Calculated properties

pyrochlore Mn$_{2}$Sc$_{2}$O$_{7}$ | HSE06 | V/N: 10 Å³ per atom